Simulation summary

Ga₃Pr₃Pt₈ in C2/m; anisotropic Eliashberg theory in r2SCAN; superconducting temperature by anisotropic Eliashberg theory in r2SCAN 0.0 K
D022 hafnium trialuminide in I4/mmm; anisotropic Eliashberg theory in r2SCAN; superconducting temperature by anisotropic Eliashberg theory in r2SCAN 0.0 K
Zr6ZnBi2 in P-62m; anisotropic Eliashberg theory in r2SCAN; superconducting temperature by anisotropic Eliashberg theory in r2SCAN 0.0 K
LaIn3 in Pm-3m; anisotropic Eliashberg theory in r2SCAN; superconducting temperature by anisotropic Eliashberg theory in r2SCAN 1.5 K; vs lab value: superconducting temperature = 0.71 K (L1_2)
NdNiPt₂Si in P4mm; anisotropic Eliashberg theory in r2SCAN; superconducting temperature by anisotropic Eliashberg theory in r2SCAN 0.0 K
OSn₃Ti₅ in P6₃/mcm; anisotropic Eliashberg theory in r2SCAN; superconducting temperature by anisotropic Eliashberg theory in r2SCAN 0.4 K
CaHgIn2 in I4/mmm; anisotropic Eliashberg theory in r2SCAN; superconducting temperature by anisotropic Eliashberg theory in r2SCAN 1.7 K
SnTmZr₂ in Cmcm; anisotropic Eliashberg theory in r2SCAN; superconducting temperature by anisotropic Eliashberg theory in r2SCAN 0.0 K
Au₁₃Li₃ in Amm2; anisotropic Eliashberg theory in r2SCAN; superconducting temperature by anisotropic Eliashberg theory in r2SCAN 0.0 K
Ti5VC5 in C2/m; anisotropic Eliashberg theory in r2SCAN; superconducting temperature by anisotropic Eliashberg theory in r2SCAN 0.6 K
Pt5Ge in C2/m; anisotropic Eliashberg theory in r2SCAN; superconducting temperature by anisotropic Eliashberg theory in r2SCAN 0.0 K
Sc6Sb5S in C2/m; anisotropic Eliashberg theory in r2SCAN; superconducting temperature by anisotropic Eliashberg theory in r2SCAN 0.0 K